[r2SCAN-D4//ωB97X-D3(BJ)] PdBr⁻ + O dissociation channel of electron attachment to an isolated PdOBr molecule (remark: not checked against measurements): thermochemical threshold at 0 K = 1.10 eV
[ωB97M-V//ωB97X-D3(BJ)] electron-attachment-induced cleavage of vapor-phase CHClBrI into neutral CHClI and the atomic bromine anion (remark: not checked against measurements): thermochemical threshold at 0 K = -0.78 eV
[r2SCAN-D4//ωB97X-D3(BJ)] the gas-phase dissociative ionization e⁻ + BuPO3H2 → CH2CH2P(O)(OH)2⁺ (rearranged) + C2H5 + 2 e⁻, parent molecule: butylphosphonic acid (remark: not checked against measurements): thermochemical threshold at 0 K = 11.07 eV
[B2GP-PLYP-D3(BJ)//ωB97X-D3(BJ)] gas-phase ion-pair formation e⁻ + CoCl2(NHMe2) → CoCl2⁻ + HNMe2⁺ + e⁻ (remark: not checked against measurements; spin-contaminated): thermochemical threshold at 0 K = 6.83 eV